Simulation summary

Task: estimate the hybrid DFT (HSE06) result for F on O's site in amorphous Ga-Zn oxide (Ga:Zn = 2:1) (at an O site originally bonded to Ga at 1.82 Å, Ga at 1.95 Å, Zn at 1.98 Å) (remark: a learned potential made the glass; not checked against measurements; one site in one model).
Answer: energy of reaction of ½F2 with the oxygen vacancy of charge 0 to give a filled site of charge +1 (Fermi level at the bottom of the conduction band, negative if energetically favourable) -3.88 eV and energy of reaction of ½F2 with the oxygen vacancy of charge +2 to give a filled site of charge +1 (Fermi level at the bottom of the conduction band, negative if energetically favourable) -4.72 eV